DFT results

crystal  symmetry  case  method  remark  result
3C-SiC  -  B_Si–C_Si center, lowest-energy configuration for each charge state  DD-r²SCAN  the pair may not be bound; not checked against measurements  ΔV_rel (q = -1, E_F = E_V) -15.5 Å3; relaxation volume (charge state -1, electron reservoir at the CBM) -15.2 Å3; minimum dE_f/dε over defect orientations for biaxial tensile strain in the (001) plane, q = -1, E_F at the VBM 305 meV/%; biaxial strain coefficient of the defect formation energy ((001) plane, tensile positive), highest value over all orientations, charge state -1, Fermi energy at the valence-band edge 311 meV/%; strain derivative of the defect formation energy for uniaxial stress along [110] (tensile strain positive), charge state -1, E_F at the VBM, minimum over defect orientations 162 meV/%; upper limit over orientations of the formation energy vs. tensile strain slope, uniaxial stress along [110], charge -1, Fermi energy at the valence band edge 166 meV/%
alpha-Al2O3  R-3c  Ca_Al–F_O center, lowest-energy configuration for each charge state  hybrid DFT (HSE06)  not checked against measurements  ΔV_rel (q = +1, E_F = E_V) 13.4 Å3; relaxation volume (charge state +1, electron reservoir at the CBM) 21.6 Å3
α-quartz SiO2  -  Al_Si–F_O center, lowest-energy configuration for each charge state  HSEsol  the pair may not be bound; not checked against measurements  ΔV_rel (q = -2, E_F = E_V) 11.1 Å3; relaxation volume (charge state -2, electron reservoir at the CBM) -22.3 Å3; slope of defect formation energy vs. (001) biaxial tensile strain, charge state -2, Fermi level at VBM -48 meV/%; strain derivative of the defect formation energy for uniaxial stress along [100] (tensile strain positive), charge state -2, E_F at the VBM, minimum over defect orientations -47 meV/%; upper limit over orientations of the formation energy vs. tensile strain slope, uniaxial stress along [100], charge -2, Fermi energy at the valence band edge 1 meV/%
wurtzite GaN  P63mc  Be on Ga's site next to O on N's site, in its lowest form at each charge  DD-r²SCAN  not checked against measurements  Ω_rel at q = 0 -5.8 Å3; rate of change of formation energy with (001) in-plane biaxial tensile strain at charge 0 177 meV/%; strain derivative of the defect formation energy under uniaxial tension along [100], charge state 0 60 meV/%